Computed values

formula, symmetry, system, functional, work function [eV], experimental value
rock-salt TiN, Fm-3m, "(001) surface, 8.4 Å film", PBE, 2.7, TiN (Fm-3m): work function 4.7 eV
TaC, -, "(11-20) slab, about 8 Å thick, with V for the outermost Ta", PBE, 4.0, -